* Sn<sub>3</sub>CdO<sub>4</sub> in Amm2: DFT-LDA (remark: without LO-TO splitting) top zone-centre optical mode 527 1/cm
* Sn<sub>5</sub>Ge<sub>4</sub>C<sub>3</sub> in Cm: PET-OMat-S (machine-learned potential) (remark: without LO-TO splitting) top zone-centre optical mode 995 1/cm
* La3O4I in P4/mmm: PET-MAD-S 1.6 (machine-learned potential) (remark: without LO-TO splitting) top zone-centre optical mode 494 1/cm
* H<sub>4</sub>PbNCl<sub>3</sub> in R3, +1.12% shear strain between [1-100] and [0001]: r2SCAN meta-GGA (remark: without LO-TO splitting) top zone-centre optical mode 3417 1/cm
* InGaS<sub>3</sub> in Cmc2<sub>1</sub>, -1.5% biaxial strain in the (010) plane: PET-OMat-S+D3(BJ) (machine-learned potential) (remark: without LO-TO splitting) top zone-centre optical mode 388 1/cm
* Sr<sub>3</sub>YAl<sub>8</sub> in P3m1: PET-OMat-S (machine-learned potential) (remark: without LO-TO splitting) top zone-centre optical mode 299 1/cm
* beta-SrGeP<sub>2</sub>O<sub>8</sub>, +1% uniaxial strain along [010]: r2SCAN meta-GGA (remark: without LO-TO splitting) top zone-centre optical mode 1205 1/cm
* Ti4Fe in I4/m, at 3 GPa: EAM (force field) (remark: without LO-TO splitting) top zone-centre optical mode 317 1/cm
* In<sub>2</sub>Ga<sub>3</sub>N<sub>5</sub> in I-4m2, at 2 GPa: PET-OMat-S (machine-learned potential) (remark: without LO-TO splitting) top zone-centre optical mode 641 1/cm
* Ru<sub>2</sub>CuAl in Fm-3m: r2SCAN meta-GGA (remark: without LO-TO splitting) top zone-centre optical mode 337 1/cm
* TlNaAg<sub>2</sub>Se<sub>2</sub> in P-3m1: DFT (PBEsol) (remark: without LO-TO splitting) top zone-centre optical mode 165 1/cm
* VPtGe in P2<sub>1</sub>/m, +4.5% biaxial strain in the (100) plane, other dimensions held: PET-OMat-S (machine-learned potential) (remark: without LO-TO splitting) top zone-centre optical mode 242 1/cm